DFT results

zinc(II) selenide, (110) surface slab, around 12 angstroms thick, outermost selenium swapped out for sulfur by WC -> VBM depth below vacuum 5.6 eV
Ge2BiSbTe5 [Cm, monoclinic] by PBEsol -> ΔHf -0.1 eV/atom